First-principles data

Q: What does PBEsol give for the point defect Rhᵢ× in La₆RhSn₂ (No. 157) (27-atom cell, from the pure elements)?
A: The formation enthalpy is -1.23 eV.

Task: estimate the PBEsol result for the ScNbC₂ (112̄0) surface (No. 194) (4.8 Å film).
Answer: average DOS within approximately ±0.2 eV of the Fermi level 0.510 states/eV per atom

Q: What does HSE06 give for Cr substituting for Sn in A15 V3Sn (Pm-3n) (1 in 8)?
A: The average DOS within approximately ±0.4 eV of the Fermi level is 0.828 states/eV per atom.

Task: estimate the r²SCAN result for the point defect Rh_Pt (site 3 of 3) in a sheet of VPt₃S₂Se₆ (11.1% Rh).
Answer: ionization potential (IP) 5.63 eV

Task: estimate the r²SCAN+SOC result for the Pt₅In (010) surface (No. 12) (8.5 Å film).
Answer: average DOS within approximately ±0.2 eV of the Fermi level 1.061 states/eV per atom

Q: What does HSE06 give for a two-dimensional structure of GeRhTe₃?
A: The CBM depth below vacuum is 4.14 eV.

Q: What does r²SCAN+rVV10 give for the point defect Br_Se (site 1 of 3) in Pt₂SSe₃ (No. 156) (8.33% Br)?
A: The lattice constant a is 3.687 Å, the c lattice constant is 10.57 Å, the average distance from the dopant site to its 3 nearest neighbors is 2.680 Å and the relative change in volume per atom is 0.437 %.

Task: estimate the MACE-MPA-0 (machine-learned potential) result for Ca₂Ti₂SnO₈ (No. 12).
Answer: V/N 13.3 Å^3/atom

Q: What does PBEsol give for the Y₅InAl₄ (110) surface (No. 123) (10.1 Å film)?
A: The γ_surf is 1.17 J m-2.

Q: What does LDA+SOC give for rock-salt PbPo (remark: doubtful: it includes the strain energy of another functional's geometry)?
A: The formation energy is -0.12 eV atom⁻¹.

Q: What does PBEsol give for the point defect Pd_Pt in PtB (No. 166) (1 in 14)?
A: The average DOS within approximately ±0.4 eV of the Fermi level is 0.219 states/eV per atom.

Q: What does PBEsol give for Hg2Zn4SSe5 (Cm)?
A: The V/N is 23.9 Å^3/atom.